| crystal | symmetry | system | functional | remark | result |
|---|---|---|---|---|---|
| B5C2 | C2 | - | r2SCAN | - | net magnetic moment μ 0.00 μB per atom |
| BaP₂Ti | Cmme, No. 67 | - | r2SCAN | - | density ρ 3.97 g/cm^3; E_hull (compound itself excluded from the hull) 171 meV atom⁻¹; cohesive energy Ec 4.48 eV per atom; DOS at the Fermi level 0.09 per eV per atom |
| F₆GaRh | P3̄1m, No. 162 | - | r2SCAN | - | net magnetic moment μ 0.00 μB per atom |
| NbS₃V | P3̄, No. 147 | - | r2SCAN+rVV10 | - | net magnetic moment μ 0.00 μB per atom |
| As₃Mn₃Mo | C2/m, No. 12 | - | r2SCAN+rVV10 | - | net magnetic moment μ 0.00 μB per atom |
| Al₃CuFe₂ | P4/mmm, No. 123 | - | PBEsol | the magnetic order is undecided | net magnetic moment μ 0.06 μB per atom |
| O₆Sc₂SiSr | C2, No. 5 | - | r2SCAN | - | V/N 13.2 Å3/atom |
| Cu2HfO5 | P21 | - | r2SCAN | - | density ρ 6.90 g/cm^3; E_hull (compound itself excluded from the hull) 96 meV atom⁻¹; cohesive energy Ec 5.26 eV per atom; DOS at the Fermi level 0.16 per eV per atom |
| Ge₂Ni₃ | R3̄m, No. 166 | - | r2SCAN+DMFT at 600 K with a fixed double counting | - | magnetic-ion character at the poorer band edge in DMFT, set to 0 if gapless or if a wide band determines the gap 0.00 % |
| Fe₂NiY₅ | P3m1, No. 156 | - | r2SCAN | - | compression modulus 50 GPa |
| Ba₄Ir₂O₁₂Ti | R3̄m, No. 166 | - | r2SCAN | - | spin-spiral energy gain over the lowest collinear state 2.2 meV per magnetic atom; departure from collinearity between the closest mutually rotated neighbouring moments in the spiral 74 ° |
| Mg2Pd2H | Cmce | - | PBEsol | - | calculated bandgap 0.00 eV |
| Nb₃Ni₂Si₃ (1 3 1) | Cmcm, No. 63 | spin-unpolarized | r2SCAN | - | work function Φ 4.61 eV |
| DyMn3Co2 | Cmmm | - | r2SCAN | - | V/N 15.4 Å3/atom |
| Mo2O2BrCl5 | P21 | - | r2SCAN+U+rVV10 | - | V/N 22.9 Å3/atom |
| B₄CN₄ | R3̄c, No. 167 | - | r2SCAN | - | calculated minimum direct energy gap 3.57 eV |